First-principles data

tetragonal MgRuAs [P4/nmm] by DFT-LDA -> density of states within about 0.2 eV of the Fermi level 0.558 states/eV per atom
Ca3Be2Cu2As4 [P-3m1] by DFT-LDA -> density of states within about 0.4 eV of the Fermi level 0.150 states/eV per atom
ScPt5Si [P4/mmm] by DFT-LDA -> density of states within about 0.2 eV of the Fermi level 0.358 states/eV per atom
MgY2HfO6 [R-3] by PET-OMAD-S+D3(BJ) (machine-learned potential) -> shear modulus (Hill average) 61.61 GPa, Young's modulus (Hill average) 155.4 GPa, elastic constant C11 320.5 GPa, elastic constant C12 134.6 GPa, elastic constant C13 39.93 GPa, elastic constant C33 102.6 GPa
monoclinic In<sub>3</sub>AlSb<sub>2</sub>As<sub>2</sub> [C2], pressurized to 1 GPa by TASK -> computed smallest direct gap 1.176 eV
trigonal CaBeAsH [P3m1] by PBEsol on HSE06 bands + SOC -> electron mobility at 300 K (mean over directions) 77.93 cm²/(V s), electron mobility at 300 K (in the basal plane) 93.37 cm²/(V s), electron mobility at 300 K (along c) 47.04 cm²/(V s), hole mobility at 300 K (along c) 111.9 cm²/(V s)
D03 Cu<sub>3</sub>Al, uniaxial strain ε = -1% along [001] by hybrid DFT (HSE06) -> volume 12.5 Å³ per atom
trigonal GaAl<sub>2</sub>P<sub>3</sub> [P3m1], uniaxial strain ε = -2.4% along [0001] by PET-OMAD-S+D3(BJ) (machine-learned potential) -> energy relative to the unstrained cell 4.997 meV/atom, uniaxial stress, positive in tension -3.345 GPa
Mg5Y [P4/mmm] by BEEF-vdW -> density of states within about 0.2 eV of the Fermi level 0.607 states/eV per atom
vanadium aluminum carbide MAX phase [P6<sub>3</sub>/mmc] by r2SCAN+D3(BJ)-ATM -> density of states within about 0.2 eV of the Fermi level 0.536 states/eV per atom
cubic HfIr<sub>3</sub> [Pm-3m] by PET-OMat-S (machine-learned potential) (remark: without LO-TO splitting) -> top optical phonon 170 cm⁻¹
trigonal Sn<sub>3</sub>Cd<sub>2</sub>HgTe<sub>6</sub> [P3m1] by hybrid DFT (HSE06) -> density 5.309 g/cm³, mean distance to the nearest neighbour 2.905 Å, lattice constant a 4.570 Å, lattice constant c 26.75 Å, mean distance from the Sn site to its 4 nearest neighbours 3.160 Å
rhombohedral CdHgZn<sub>2</sub>S<sub>4</sub> [R3m] by DFT (PBEsol) (remark: doubtful) -> static permittivity 12.1
monoclinic InAlB<sub>2</sub>N<sub>4</sub> [Pm] by DFT (PBEsol) (remark: without LO-TO splitting) -> top optical phonon 1070 cm⁻¹
CsCl-type ScZn by DFT (r2SCAN) -> density of states within about 0.2 eV of the Fermi level 0.769 states/eV per atom, Drude plasma energy (mean over directions) 4.746 eV, resistivity times mean free path, ρλ (mean over directions) 10.64 10⁻¹⁶ Ω m²
tetragonal AlB<sub>4</sub>N<sub>5</sub> [I-4], pressurized to 2 GPa by DD-RSH-CAM -> computed band gap 6.14 eV
In3Cr2NiO6 [C2/m] by PET-OMat-S (machine-learned potential) (remark: not the ground state) -> transverse speed of sound in a polycrystal 3.085 km/s, elastic Debye temperature 433.8 K
fluorite cerium dioxide, uniaxial strain ε = -1.5% along [001] by DFT (r2SCAN) -> density 7.179 g/cm³, mean distance to the nearest neighbour 2.347 Å, shortest distance from Ce to its first shell of neighbours 2.347 Å, longest distance from Ce to its first shell of neighbours 2.347 Å, mean transverse strain 0.346 % [measured: unstrained CeO2 (cubic, Fm-3m): density = 7.3 g/cm³]
orthorhombic SrMg<sub>2</sub>Zr<sub>2</sub>O<sub>7</sub> [Imm2] by r2SCAN+D3(BJ) -> mean electronic relative permittivity 3.931, long-wavelength refractive index (mean over directions) 1.983
orthorhombic CrNiAuPd [Pmmm] by RPA@PBEsol (remark: doubtful: it includes the strain energy of another functional's geometry) -> energy of mixing from CrAu2Pd and CrNi2Pd in the P4/mmm structure 11.25 meV/atom
triclinic CsVSSe<sub>2</sub> [P-1] by rSCAN (remark: doubtful: it includes the strain energy of another functional's geometry) -> energy of formation -1.11 eV per atom
tetragonal copper(I) perrhenate [I-4] by DFT (PBEsol) -> lattice constant a 5.970 Å, lattice constant c 8.500 Å, density 3.440 g/cm³, mean distance to the nearest neighbour 1.787 Å [measured: CuReO4 (phase not stated): density = 5.7 g/cm³]
rhombohedral In<sub>3</sub>Al<sub>2</sub>N<sub>3</sub>Sb<sub>2</sub> [R3m] by DFT (r2SCAN) -> density of states within about 0.2 eV of the Fermi level 0.168 states/eV per atom
trigonal KAgSiF<sub>6</sub> [P312], using the RbAgSiF<sub>6</sub> cell parameters by DFT (PBEsol) (remark: without LO-TO splitting) -> top optical phonon 678 cm⁻¹
orthorhombic zinc diarsenide [Pna2<sub>1</sub>], using the ZnP<sub>2</sub> cell parameters by PET-MAD-S 1.6 (machine-learned potential) (remark: without LO-TO splitting) -> top optical phonon 358 cm⁻¹
trigonal LuCuSSe [P3m1] by MS1 -> computed smallest direct gap 1.739 eV
tetragonal TiCu<sub>4</sub>Al<sub>3</sub> [I4/mmm] by hybrid DFT (HSE06) (remark: doubtful: it relaxed to a cell whose proportions differ from the given one's by over 8%) -> energy of formation -0.20 eV per atom
SnTa2S4Se2 [C2/m] by DFT-LDA -> density of states within about 0.2 eV of the Fermi level 0.217 states/eV per atom
tetragonal YHf<sub>2</sub>NbO<sub>8</sub> [I-4] by r2SCAN+rVV10 -> volume 11.5 Å³ per atom
TiMoN [P4/mmm] by hybrid DFT (HSE06) -> computed band gap 0.00 eV
rhombohedral LaHfAs<sub>2</sub> [R-3m] by r2SCAN+rVV10 -> resistivity times mean free path, ρλ (in the basal plane) 16.82 10⁻¹⁶ Ω m², resistivity times mean free path, ρλ (along c) 18.00 10⁻¹⁶ Ω m²
tetragonal Y<sub>3</sub>CoNi<sub>2</sub> [P4/mmm] by DFT (PBEsol) -> lowest optical phonon at the zone centre (negative if imaginary) 68.64 cm⁻¹